Simulation summary

Q: What does optPBE-vdW give for intermetallic Ni2CuAl4 (space group C2/m, no. 12) (remark: doubtful)?
A: The ΔHf is -0.42 eV per atom.

Task: estimate the LDA result for half-Heusler ScNiSb (space group F-43m) (remark: doubtful: it includes the strain energy of another functional's geometry).
Answer: ΔHf -0.98 eV per atom

Task: estimate the SevenNet-0+D3(BJ) (machine-learned potential) result for MgCdO2 (magnesium cadmium oxide) (space group Pmmn, no. 59).
Answer: ΔHf -1.93 eV per atom

Q: What does r²SCAN+SOC give for Sn3Si5Ge8 (space group R3m, no. 160) (remark: doubtful: it includes the strain energy of another functional's geometry)?
A: The ΔHf is 0.08 eV per atom.